Simulation summary

| Crystal | Symmetry | Method | Energy of formation [eV/atom] |
|---|---|---|---|
| Mo1 Pd4 V1 | P4/mmm, tetragonal | r2SCAN | -0.18 |
| Cl6 In1 Mn2 Tl1 | C2/c, monoclinic | r²SCAN+U+rVV10 | -1.33 |
| Ba1 Bi2 In2 Sn1 | Pmc2_1, orthorhombic | r²SCAN+rVV10 | -0.29 |
| Ba2Au3Ga6 | P-62m | r2SCAN | -0.51 |